r²SCAN run on Pd3Pt2Zn3 (space group Immm) finished: elastic constant (C11) = 192 GPa, elastic constant (C12) = 165 GPa, elastic constant (C13) = 173 GPa, elastic constant (C22) = 245 GPa, elastic constant (C23) = 140 GPa, elastic constant (C33) = 221 GPa